SevenNet-l3i5 (machine-learned potential) run on KLiNb₂O₆ in R3m, No. 160, R3m chemical order, 20% hetero-pairs finished: formation enthalpy = -2.11 eV per atom
PBEsol run on BaSrHfTiO₆ in P4/nmm, No. 129, -2.25% equibiaxial strain in (001), other strain components zero (remark: doubtful) finished: directionally averaged hole effective mass (harmonic mean) = 1.236 m0
B3LYP run on half-Heusler TiCoSb, pressure: 6 GPa finished: calculated band-gap energy = 2.02 eV
r2SCAN run on VTiSi₂ in Cmmm, No. 65, uniaxial strain ε = +1.5% along [001] (remark: doubtful) finished: mean magnitude of the group velocity on the Fermi surface = 3.549 10⁵ m/s